First-principles data

Task: estimate the PBE0-D3(BJ) result for gaseous ZrEt (remark: a ground state's spin is unsure).
Answer: R(Zr-C), central atom-ligand 2.142 Å, IAO partial charge of the central Zr atom 0.28 e and Bader partial charge on the Zr centre 0.52 e

Q: What does ωB97X-D3(BJ) give for gaseous ZrMeF3 (name: trifluoro(methyl)zirconium)?
A: The distance between Zr and C is 2.202 Å, the r(Zr-F) (center to ligand) is 1.905 Å, the angle C-Zr-F is 107 degrees and the angle F-Zr-F is 112 degrees.

Q: What does ωB97X-D3(BJ) give for gaseous ZrMe⁻ (triplet, anion of: methylzirconium)?
A: The distance between Zr and C is 2.273 Å.

Task: estimate the PBE0-D3(BJ) result for gaseous Zr(tBu)(NMe2)3.
Answer: R(Zr-C), central atom-ligand 2.288 Å, R(Zr-N), central atom-ligand 2.040 Å, IAO partial charge of the central Zr atom 1.34 e and Bader partial charge on the Zr centre 2.30 e

Q: What does ωB97X-D3(BJ) give for gaseous Zr(vinyl)4⁻ (doublet, anion of: tetravinylzirconium)?
A: The r(Zr-C) (center to ligand) is 2.254 Å, the smallest angle subtended at zirconium by two bonded carbon atoms is 109 degrees and the largest angle subtended at Zr by two C atoms is 110 degrees.

Task: estimate the ωB97X-D3(BJ) result for gaseous ZrMe(OMe)⁻ (doublet, anion of: methoxo(methyl)zirconium).
Answer: r(Zr-C) (center to ligand) 2.271 Å, distance between Zr and O 1.963 Å and angle C-Zr-O 141 degrees

Task: estimate the PBE0-D3(BJ) result for gaseous ZrPh4.
Answer: R(Zr-C), central atom-ligand 2.208 Å, IAO partial charge of the central Zr atom 1.38 e and Bader partial charge on the Zr centre 2.23 e

Q: What does PBE0-D3(BJ) give for gaseous ZrMe3?
A: The R(Zr-C), central atom-ligand is 2.205 Å, the IAO partial charge of the central Zr atom is 1.16 e and the Bader partial charge on the Zr centre is 1.72 e.